First-principles data

| Crystal | Space group | Method | Optical dielectric constant calculated with r2SCAN |
|---|---|---|---|
| P₂S₆Sr₂ | P2₁/c | DFT (r2SCAN) | 4.54 |
| HfO₈Zr₃ | P1 | DFT (r2SCAN) | 4.96 |
| Ca₂Ge₂O₁₀TiZr | P1̄ | DFT (r2SCAN) | 3.95 |
| B₂Ca₂O₇Si | P4̄2₁m | DFT (r2SCAN) | 2.99 |
| Cd₂S₃Zn | Imm2 | DFT (r2SCAN) | 5.51 |
| SrWN3 | P1 | DFT (r2SCAN) | 7.25 |
| CuTeTl | P2₁/m | DFT (r2SCAN) | 16.58 |
| zircon-type bismuth vanadate | - | DFT (r2SCAN) | 5.33 |
| kesterite Cu₂SiTe₄Zn | - | DFT (r2SCAN) | 10.97 |
| Be₂MgP₂ | P3̄m1 | DFT (r2SCAN) | 8.63 |
| SeTeZn₂ | P3m1 | DFT (r2SCAN) | 7.07 |
| strontium orthovanadate | R3̄m | DFT (r2SCAN) | 3.59 |
| In₃LaS₆ | P2₁/m | DFT (r2SCAN) | 7.59 |
| BiScS3 | R3c | DFT (r2SCAN) | 9.36 |
| CdCu₂Se₃SiTe | Cm | DFT (r2SCAN) | 9.07 |
| Ag₂GePbS₄ | Ama2 | DFT (r2SCAN) | 7.71 |
| Mg2TeSe | R3m | DFT (r2SCAN) | 4.67 |
| LiO₇RbS₂ | P1̄ | DFT (r2SCAN) | 2.29 |
| lead orthovanadate | R3̄m | DFT (r2SCAN) | 5.45 |
| rubidium aluminate | Fd3̄m | DFT (r2SCAN) | 2.67 |
| BaLa₂O₄ | Pnma | DFT (r2SCAN) | 4.22 |
| Ti3Sn2O10 | Cmm2 | DFT (r2SCAN) | 5.60 |
| Ag₂Cs₂Te₄Zr | C222 | DFT (r2SCAN) | 5.69 |
| antimony tribromide | Pnma | DFT (r2SCAN) | 4.33 |